## 2×1 reconstructed Si0.5Ge0.5(100) surface, each dimer atom bearing one H, with Cl substituted for H at a density of 4.9 per square nanometre, recoil ejection of SiCl from the surface, single trajectory, recoil energy 7.965 eV, whole SiCl group kicked along the outward surface normal, 3 Si–Ge bonds to the surface, group's Si atom 2.03 Å below the topmost atom, 1.22 nm² cell, 0 K
r²SCAN molecular dynamics results
spin magnetic moment within the atom-centered spheres of the SiCl at 120.3 fs into the trajectory: 0.17 μ_B
spin magnetic moment within the atom-centered spheres of the SiCl at 148.9 fs into the trajectory: 0.21 μ_B
spin magnetic moment within the atom-centered spheres of the SiCl at 181.9 fs into the trajectory: 0.25 μ_B